First-principles data

When the reaction Ru(cymene)(chd)* → Ru(chd)* + cymene* on Ru(0001) precovered with 3.8 NH per nm² (1.59 nm² cell, chd: 1,3-cyclohexadiene, cymene: p-cymene) is calculated with rev-vdW-DF2 (remark: DFT didn't follow the whole path; the saddle is mainly another motion than the bond's breaking), the d(Ru–C) at the transition state for the bond being cleaved is 2.24 Å, the abs(ν<sub>imag</sub>) at the TS, rigid slab is 49 1/cm, the Bader charge on the adsorbate in the transition state (net) is -0.52 e and the change in forward activation energy on including zero-point energy is -0.21 eV.
When the reaction Ru(chd)(CO)3* → Ru(chd)(CO)2* + CO* on Al-terminated RuAl(100) precovered with 4.3 C2H5 per nm² (1.61 nm² cell, chd: 1,3-cyclohexadiene) is calculated with rev-vdW-DF2 (remark: the saddle has no imaginary mode on a rigid slab; DFT didn't follow the whole path), the d(Ru–C) at the transition state for the bond being cleaved is 2.85 Å, the Bader charge on the adsorbate in the transition state (net) is -2.60 e and the change in forward activation energy on including zero-point energy is -0.06 eV.